First-principles data

r²SCAN gives cubic HfTa3Nb4 in Im-3m, #229 a magnetic moment per atom of 0.0 μB/atom.